chalcopyrite AgGaSe₂ in #122, titanium-on-gallium substitution (TiGa), 1 in 8 by r²SCAN+rVV10 (remark: doubtful: it includes the strain energy of another functional's geometry) → substitution energy E_sub -0.78 eV
tetragonal Sc₂AsSb in #123, bismuth-on-arsenic substitution (BiAs), 1 in 8 by HSE → substitution energy E_sub 1.17 eV
monoclinic La₃Ru₂Zn₉ in #12, yttrium-on-lanthanum substitution (YLa) (17-fold site), 1 in 6 by GGA-PBEsol → substitution energy E_sub -0.14 eV
cubic CsVN₂ in #227, niobium-on-vanadium substitution (Nb_V), 1 in 8 by GGA-PBEsol → substitution energy E_sub 0.01 eV
AlB2-type MnB2 in P6/mmm, Cd substituting for Mn, 1 in 8 by MS1 (remark: doubtful: it includes the strain energy of another functional's geometry) → substitution energy E_sub 4.88 eV
orthorhombic Cd₃Zn₅Te₈ in #25, chlorine-on-tellurium substitution (ClTe) (site 5 of 6), 1 in 16 by HSE (remark: doubtful) → substitution energy E_sub 0.93 eV
SrCoGa5 in P4/mmm, Ba substituting for Sr, 1 in 4 by HSE → substitution energy E_sub 0.79 eV
Nb2Pt3S8Se2 in P-3m1, Bi substituting for Se, 1 in 6 by rVV10 → substitution energy E_sub 0.64 eV
rhombohedral Zr₃Ag₃S₈ in #166, lithium-on-silver substitution (LiAg) (6-fold site), 1 in 6 by HSE → substitution energy E_sub -2.26 eV
MgLa2CoC in P4/mmm, Si substituting for C, 1 in 6 by HSE → substitution energy E_sub -0.17 eV
orthorhombic MgAg₂InF₇ in #74, cadmium-on-indium substitution (CdIn), 1 in 4 by HSE (remark: doubtful: it includes the strain energy of another functional's geometry) → substitution energy E_sub 3.27 eV
orthorhombic CaYNi₄Si₄ in #65, gold-on-nickel substitution (AuNi), 1 in 12 by r²SCAN → substitution energy E_sub 0.72 eV
chalcopyrite ZnSiAs2, B incorporated on the Zn sublattice, 1 in 8 by HSE (remark: doubtful: it includes the strain energy of another functional's geometry) → substitution energy E_sub 2.72 eV
Zr6AlC4 in P21/m, Cd substituting for Al, 1 in 4 by r²SCAN → substitution energy E_sub 0.95 eV
tetragonal AgInSn₂ in #123, cadmium-on-silver substitution (CdAg), 1 in 9 by rev-vdW-DF2 (remark: doubtful: it includes the strain energy of another functional's geometry) → substitution energy E_sub 0.00 eV
tetragonal TiFePt₂ in #123, ruthenium-on-iron substitution (RuFe), 1 in 8 by r²SCAN (remark: doubtful) → substitution energy E_sub -0.24 eV
orthorhombic Sc₂Ni₅Cu₅ in #47, hafnium-on-scandium substitution (HfSc) (next to 10 Cu and 8 Ni), 1 in 4 by rev-vdW-DF2 (remark: doubtful: it includes the strain energy of another functional's geometry) → substitution energy E_sub 0.19 eV
rhombohedral MgV₂O₄ in #160, gold-on-magnesium substitution (Au_Mg) (4-fold site), 1 in 4 by WC (remark: doubtful: it includes the strain energy of another functional's geometry) → substitution energy E_sub 5.82 eV
IrO2 in P42/mnm, Cu substituting for Ir, 1 in 16 by DFT-LDA (remark: doubtful: it includes the strain energy of another functional's geometry) → substitution energy E_sub 1.11 eV
rhombohedral CdCN₂ in #166, hafnium-on-cadmium substitution (HfCd), 1 in 8 by DFT-LDA (remark: doubtful: it includes the strain energy of another functional's geometry) → substitution energy E_sub -2.07 eV
monoclinic AlB₂P₂As in #5, antimony-on-phosphorus substitution (SbP) (next to 2 Al and 2 B), 1 in 12 by r²SCAN+rVV10 → substitution energy E_sub 1.63 eV
tetragonal Sc₂SbO₂ in #139, germanium-on-antimony substitution (GeSb), 1 in 5 by HSE → substitution energy E_sub 0.84 eV
W3Mo3Pt2 in P4mm, Ga substituting for Pt (next to 4 Mo and 8 W), 1 in 8 by PET-OMat-S (machine-learned potential) → substitution energy E_sub 0.62 eV
rhombohedral RbNa₂Au₃Bi₂ in #166, barium-on-rubidium substitution (BaRb), 1 in 4 by vdW-DF (remark: doubtful: it includes the strain energy of another functional's geometry) → substitution energy E_sub -0.63 eV
tetragonal Mg₄ScSe₅ in #139, cadmium-on-magnesium substitution (CdMg) (site 2 of 2), 1 in 20 by r²SCAN → substitution energy E_sub 1.57 eV
two-layer pseudowollastonite (CaSiO₃) in #15, iron-on-silicon substitution (FeSi) (site 1 of 2), 1 in 6 by TM (remark: doubtful: it includes the strain energy of another functional's geometry) → substitution energy E_sub 6.07 eV
La2IrPd in Fm-3m, Fe substituting for Ir, 1 in 8 by GGA-PBEsol → substitution energy E_sub 2.05 eV
hexagonal Sb2Te in P-3m1, I substituting for Te (6-fold site), 1 in 12 by MACE-MPA-0 (machine-learned potential) (remark: doubtful: it includes the strain energy of another functional's geometry) → substitution energy E_sub 0.13 eV
rhombohedral GeSi₁₅ in #146, phosphorus-on-silicon substitution (PSi) (site 5 of 7), 1 in 30 by r²SCAN → substitution energy E_sub -0.04 eV
In2TiF6 in C2/m, S substituting for F (site 1 of 2), 1 in 18 by r²SCAN (remark: doubtful: it includes the strain energy of another functional's geometry) → substitution energy E_sub 4.25 eV
Hf5Te4 in I4/m, I substituting for Te, 1 in 12 by r²SCAN+D3(BJ)-ATM → substitution energy E_sub 0.91 eV
Mo3SnS7Te in P3m1, Sc substituting for Mo (site 1 of 3), 1 in 9 by DFT-LDA (remark: doubtful: it includes the strain energy of another functional's geometry) → substitution energy E_sub -0.95 eV